First-principles data

[HSE06] tetragonal Sr₃HfSnO₇ (I4mm, tetragonal), fixed Ca₃HfSnO₇ cell: calculated min. direct gap = 5.778 eV
[SevenNet-0 (machine-learned potential)] hexagonal NdRh₆Ge₄ (P6̄m2, hexagonal): volume = 16.1 Å3/atom